Calculated properties

crystal & system & functional & remark & result \\
\hline
isolated slab with 2 metal-atom layers built from bulk ferroelectric Pca21 HfO$_2$ in the (001) orientation & bulk P ∥ c, 2 H$_2$O/face taken up in a 26 Å² cell, P+ and P− faces as cut & HSE06 on r2SCAN+rVV10 geometries & not checked against measurements; the film left that phase as it relaxed, and what it became depends on the search; sensitive to the arrangement of H; the k-mesh can miss a band edge & ionisation potential at the positive polar surface 5.75 eV; IP on the negative side of the polarization 5.75 eV; electron affinity of the positive polar surface 0.71 eV; electron affinity (negative polarization face) 0.71 eV; calculated bandgap energy (counting any surface states) 5.04 eV \\
freestanding (011)-oriented monoclinic ZrO$_2$ (P21/c) thin film with a thickness of 8 cation layers & with 3 adsorbed HCl per face in a 38 Å² surface unit cell & r2SCAN+rVV10 & not checked against measurements; sensitive to the arrangement of H; the k-mesh can miss a band edge & two-surface average ionization energy (IE) 7.26 eV; average electron affinity (EA) of the top and bottom surfaces 3.76 eV; calculated bandgap energy (counting any surface states) 3.50 eV \\
isolated slab with 5 metal-atom layers built from bulk ferroelectric Pca21 Hf$_{0.5}$Zr$_{0.5}$O$_2$ in the (011) orientation & P ∥ c, alternating Hf/Zr planes, unpassivated & one-shot HSE06 on r2SCAN+rVV10 orbitals and geometries & not checked against measurements; it may have no barrier to the lower form; only metastable; the k-mesh can miss a band edge & ionisation potential at the positive polar surface 5.62 eV; IP on the negative side of the polarization 7.04 eV; electron affinity of the positive polar surface 1.42 eV; electron affinity (negative polarization face) 2.84 eV; calculated bandgap energy (counting any surface states) 4.20 eV \\